Compound	Space group	Theory	Remark	Formation enthalpy [eV per atom]
intermetallic Zr<sub>4</sub>PdAu	P4/mmm, no. 123	DFT-PBEsol	-	-0.47
intermetallic CsMg<sub>2</sub>Cd<sub>2</sub>Bi<sub>3</sub>	P4mm, no. 99	DFT-r2SCAN	-	-0.35
Ge<sub>2</sub>Sn<sub>5</sub>C	Amm2, no. 38	PET-MAD-S 1.6 (machine-learned potential)	-	0.44
cesium silver gold oxide (Cs<sub>6</sub>AgAuO<sub>2</sub>)	P-6m2, no. 187	DFT-PBEsol	-	-0.67
SrAu2Sn2	I4/mmm	rev-vdW-DF2	-	-0.46
rubidium gold bromide (Rb<sub>2</sub>AuBr)	Fm-3m, no. 225	DFT-PBEsol	-	-0.95
Ga<sub>2</sub>ZnSTe<sub>3</sub>	P1, no. 1	DFT-PBEsol	-	-0.42
zirconium tin platinum selenide (Zr<sub>2</sub>SnPtSe<sub>8</sub>)	P3m1, no. 156	r2SCAN+SOC	doubtful: it includes the strain energy of another functional's geometry	-1.00